First-principles data

CsCl-type thallium monochloride / rVV10 / a-axis lattice constant: 3.842 Å [experimental value: a = 3.842 Å (298 K)]